DFT results

At the AM05 level, Ge substituting for Ga in InGaS3 in R32 (25% Ge) (remark: doubtful: the moment doesn't fit the electron count, so bands are partly filled on this k-mesh) shows a total magnetic moment per cell of 0.848 μ_B and a largest single-site spin moment (m<sub>max</sub>) of 0.162 μ_B.

At the HSE03 level, the (110) rock salt lithium hydride surface (7.0 Å film) shows an E<sub>vac</sub> − E<sub>CBM</sub> of 0.98 eV.

According to PBEsol, Fe substituting for Ga (Fe<sub>Ga</sub>) (site 2 of 4) in InGa<sub>4</sub>AlN<sub>6</sub> (indium gallium aluminum nitride) in P3m1, #156 (25% Fe) has an a-axis lattice constant of 3.206 angstrom, a cell length c of 15.87 angstrom, a mean distance between the dopant and its 4 nearest neighbours of 1.952 angstrom and a change in cell volume per atom of -0.732 %.

At the PBE level, Al substituting for Cd (Al<sub>Cd</sub>) (site 1 of 5) in Cd<sub>5</sub>SSe<sub>4</sub> in R3m, #160 (20% Al) shows an a-axis lattice constant of 4.355 angstrom, a cell length c of 52.00 angstrom, a mean distance between the dopant and its 4 nearest neighbours of 2.520 angstrom and a change in cell volume per atom of -1.992 %.

According to PBE, the (11-20) Al<sub>5</sub>P<sub>3</sub>As<sub>2</sub> surface in R3m, #160 (4.0 Å film) has an IP of 5.87 eV.

According to LDA, nickel(III) oxide (Ni<sub>2</sub>O<sub>3</sub>) in R-3c, #167 (remark: doubtful: it includes the strain energy of another functional's geometry) has an E<sub>f</sub> of -1.02 eV atom⁻¹. Experiment gives Ni2O3 (phase not stated) a formation enthalpy of -489.5 kJ/mol.

According to vdW-DF-cx, FeCoB<sub>2</sub> (iron cobalt boride) in Amm2, #38 has a calculated energy gap of 0.00 eV.

According to PBE, the (11-20) Al<sub>2</sub>PAs surface in P3m1, #156 (7.9 Å film) (remark: doubtful: it includes the strain energy of another functional's geometry) has a γ<sub>surf</sub> of 0.71 J/m2.

According to HSE06+D3(BJ), the (111) Cs<sub>2</sub>GeI<sub>6</sub> surface in Fm-3m, #225 (6.5 Å film) has a calculated energy gap of 0.63 eV.

According to PBE, a (001)-oriented surface of titanium dioxide (TiO<sub>2</sub>) in Pnma, #62 (4.5 Å film) has a γ<sub>surf</sub> of 0.74 J/m2. In the lab, TiO2 (rutile, P42/mnm) shows a mean surface energy of 2.2 J/m² (surface enthalpy).

At the WC level, InAlO<sub>3</sub> (indium aluminum oxide) in C2/m, #12 (remark: doubtful) shows a hole effective mass m<sub>h</sub>* harmonically averaged over directions of 4.073 mₑ.

At the MACE-MPA-0 (machine-learned potential) level, LaZnO<sub>2</sub> (lanthanum zinc oxide) in P4/mmm, #123 (remark: doubtful: the cell and its end members may not have kept one structure) shows an excess enthalpy over a mechanical mixture of F-43m ZnO and F-43m LaO of -65.46 meV per atom.

According to PBEsol+D3(BJ), the (110) rock salt magnesium sulfide surface in Fm-3m, #225 (9.2 Å film) has an E<sub>vac</sub> − E<sub>CBM</sub> of 3.33 eV.

At the PBEsol level, a neutral Al-on-Hf antisite (Al<sub>Hf</sub>) in C14 HfAl<sub>2</sub> in P6<sub>3</sub>/mmc, #194 (36-atom cell) shows a DOS near E<sub>F</sub> (about ±0.4 eV) of 0.397 states/eV per atom.

At the vdW-DF-C09 level, a two-dimensional structure of Sn<sub>3</sub>GeS<sub>4</sub>Se<sub>4</sub> in P3m1, #156 (1 layer) (remark: doubtful) shows an IP of 6.33 eV.

At the PBEsol level, Bi substituting for Hf (Bi<sub>Hf</sub>) in HfZrTi<sub>2</sub>O<sub>8</sub> (hafnium zirconium titanium oxide) in Cmm2, #35 (1 in 4) shows a total magnetic moment per cell of 0.998 μ_B and a largest single-site spin moment (m<sub>max</sub>) of 0.107 μ_B.

According to PBEsol, Mo substituting for Nb (Mo<sub>Nb</sub>) (site 2 of 2) in HfNb<sub>3</sub>C<sub>4</sub> (hafnium niobium carbide) in R-3m, #166 (1 in 12) has an a-axis lattice constant of 3.167 angstrom, a cell length c of 31.00 angstrom, a mean distance between the dopant and its 6 nearest neighbours of 2.220 angstrom and a change in cell volume per atom of -0.495 %.

At the HSE06@PBE level, a neutral H interstitial defect (H<sub>i</sub>) in PbMg<sub>2</sub>S<sub>3</sub>O<sub>12</sub> in P6<sub>3</sub>/m, #176 (36-atom cell) shows a calculated max. energy gap near E<sub>F</sub> of 4.647 eV, a calculated energy gap between occupied and unoccupied states of 4.647 eV, a total magnetic moment per cell of 1 μ_B and a largest single-site spin moment (m<sub>max</sub>) of 0.261 μ_B.

According to PBEsol, the (010) surface of BaSr4O5 in Immm (7.8 Å film) has an IP of 3.39 eV.

At the r2SCAN+rVV10 level, Ta3Nb2WC6 in P-62m (remark: doubtful: it includes the strain energy of another functional's geometry) shows an excess enthalpy over a mechanical mixture of P-6m2 TaNbC<sub>2</sub> and P-6m2 TaWC<sub>2</sub> of 19.53 meV per atom.

According to PET-MAD-S 1.6 (machine-learned potential), the (10-10) surface of wurtzite CdSe in P63mc (7.5 Å film) has a γ<sub>surf</sub> of 0.32 J/m2.

According to PET-OMAD-S (machine-learned potential), Ge substituting for Si (Ge<sub>Si</sub>) in TaSiAs in P4/nmm, #129 (1 in 8) has a substitution energy of 0.52 eV.

At the HSE06 level, the (100) Al<sub>3</sub>Sb<sub>2</sub>P surface in I-4m2, #119 (4.2 Å film) shows a calculated energy gap of 1.91 eV.

At the r2SCAN level, Zn substituting for Al (Zn<sub>Al</sub>) (site 1 of 3) in GaAl<sub>3</sub>O<sub>6</sub> (gallium aluminum oxide) in R3, #146 (1 in 12) shows a total magnetic moment per cell of 1 μ_B and a largest single-site spin moment (m<sub>max</sub>) of 0.117 μ_B.